DFT results

We ran LAK on zirconium at the tantalum position in TaSiAs (P4/nmm) (12.5% Zr-doped) and found that its density of states within about 0.4 eV of the Fermi level is 0.230 states/eV per atom.